Task: estimate the HSE06 on r2SCAN geometries result for an O atom (bonded to 1 In and 2 Ga; 1.90 Å from the defect) at an O vacancy holding one H (charge +1; as H on metal; the missing O was bonded to 2 In and 1 Ga; nearest metals Ga at 1.5 Å, In at 2.2 Å, In at 2.7 Å, Ga at 3.5 Å and Ga at 3.6 Å) in melt-quenched amorphous InGaZnO4 (quench rate 270 K/ps) (remark: such values missed their lab check; a learned potential made the glass).
Answer: ¹⁷O QCC (C_Q) 5.58 MHz